With r2SCAN, we obtain for FrScTe2 (P63/mmc, No. 194) a volume of 37 Å³/atom.